Crystal & Symmetry & Case & Method & Remark & Result \\
\hline
Fe3In2O6 & P-1 & start: HSE06 & G0W0@HSE06 & - & E_g (G0W0/HSE06) 1.72 eV; smallest same-spin direct gap from G0W0 on top of HSE06 1.77 eV; splitting between majority- and minority-spin conduction band edges in HSE06-based G0W0 0.00 eV; exchange splitting of the valence band maximum from G0W0 on top of HSE06 0.00 eV \\
SrCrCoPdP3 & Pnnm & - & r2SCAN & - & average volume per atom 17.6 A^3/atom \\
Ti2Ni4P3 & Pm & - & r2SCAN+rVV10 & - & mass density 6.57 g/cm3; energy relative to competing phases 6 meV atom⁻¹; cohesive energy 5.40 eV per atom; DOS at E_F 0.61 per eV per atom \\
Nb3Mn3ZnSi2 (1 2 0) & Pnma & - & r2SCAN & - & surface energy per unit area 2.15 J/m^2 \\
ScGa2AlO6 (01-15) & R3 & - & r2SCAN & - & surface energy per unit area 1.62 J/m^2 \\
Hf3WN6 & P1 & nonmagnetic calculation & r2SCAN & - & formation energy from the elements -1.47 eV per atom \\
Au2AgGa & I-4 & - & r2SCAN & - & total magnetic moment per atom 0.00 μ_B/atom \\
TiMo2In & P4mm & - & r2SCAN & - & formation energy from the elements -0.08 eV per atom \\
Rb2K2ZrPo4 & P-42c & - & r2SCAN & - & total magnetic moment per atom 0.00 μ_B/atom \\
Mg2Al4ZrSiN8 & Pm & - & r2SCAN & - & average volume per atom 11.3 A^3/atom \\
CsCN & R3m & - & r2SCAN & - & average volume per atom 25.4 A^3/atom \\
Pd2CoSi & Pnma & double counting: fixed, bands: r2scan, kelvin: 600 & r2SCAN+DMFT at 600 K with a fixed double counting, paramagnetic & - & charge gap of the paramagnetic DMFT solution 0.0 eV; largest persistent on-site moment along one axis in the paramagnetic DMFT solution 0.86 Bohr magnetons; largest instantaneous local magnetic moment along one axis from DMFT 1.53 Bohr magnetons \\
GdBrCl & P63mc & - & r2SCAN+rVV10 & - & shear modulus 14 GPa; Young's modulus 36 GPa \\
Ti3NbFe6Sb4 & Cmm2 & - & r2SCAN & - & mass density 8.03 g/cm3; energy relative to competing phases 131 meV atom⁻¹; cohesive energy 4.36 eV per atom; DOS at E_F 0.35 per eV per atom \\
Z-phase CrNbN & - & double counting: fixed, bands: pbesol, kelvin: 600 & PBEsol+DMFT at 600 K with a fixed double counting & - & magnetic-ion character at the poorer band edge in DMFT, set to 0 if gapless or if a wide band determines the gap 0.00 % \\
BaLa5Ga3 & P1 & - & r2SCAN & the magnetic order is undecided & total magnetic moment per atom 0.04 μ_B/atom \\
BaAlRhO4 & Pc & - & r2SCAN & - & formation energy from the elements -2.33 eV per atom \\
CrMoO4 & Cmmm & - & r2SCAN+U & - & highest magnetic moment on any atom 2.43 Bohr magnetons; saturation magnetization 0.73 T; lowest energy among non-FM spin configurations, referenced to FM 23 meV per magnetic atom \\
Sc2Si2N4Se & Pmn21 & - & r2SCAN+rVV10 & - & formation energy from the elements -1.51 eV per atom \\
ZnScNb2N5 & Cmcm & - & r2SCAN & - & average volume per atom 11.0 A^3/atom \\
Sr2RhSe3F & Pnma & - & r2SCAN & - & formation energy from the elements -1.96 eV per atom \\
Hf2VN4 & Fd-3m & - & r2SCAN & - & average volume per atom 12.0 A^3/atom \\
Zn2PdIrS5 & Cmcm & - & r2SCAN+rVV10 & - & highest magnetic moment on any atom 0.28 Bohr magnetons; saturation magnetization 0.00 T; magnitude of the spin polarization at the Fermi level 0.00 %; lowest energy among non-FM spin configurations, referenced to FM -4 meV per magnetic atom \\
Li2Nb2Fe3CoP4 & P-42m & - & r2SCAN & - & highest magnetic moment on any atom 1.93 Bohr magnetons; saturation magnetization 0.00 T; magnitude of the spin polarization at the Fermi level 0.00 %; lowest energy among non-FM spin configurations, referenced to FM -37 meV per magnetic atom \\
B4 MgSe & - & - & the RPA on two polymorphs & - & random-phase approximation (RPA) correction to the energy with respect to the initial structure 0.0 meV atom⁻¹; energy with respect to the starting phase in the random-phase approximation 0.0 meV atom⁻¹; additional stabilization from the RPA relative to the starting structure 0.0 meV atom⁻¹ \\
K2Co2Si2O7(O2) & P-1 & - & r2SCAN & - & formation energy from the elements -1.95 eV per atom \\
K2BaTe2 & Cmc21 & - & r2SCAN+rVV10 & - & incompressibility 23 GPa \\
CdGeN2 & Pna21 & - & HSE06, with r2SCAN's spin-orbit correction & - & theoretical bandgap of the PV cell absorber 2.31 eV \\
AgSn2Bi3 & P3m1 & - & r2SCAN+rVV10 & - & formation energy from the elements 0.02 eV per atom \\
Co2GaF7 & C2/c & - & r2SCAN+U & - & highest magnetic moment on any atom 2.62 Bohr magnetons; saturation magnetization 0.00 T; lowest energy among non-FM spin configurations, referenced to FM -8 meV per magnetic atom \\
AlSn2Bi & P3m1 & - & r2SCAN+rVV10 & - & theoretical energy band gap 0.00 eV \\
Co4Ni (0 1 0) & P21/m & - & r2SCAN & - & work function Φ 4.92 eV \\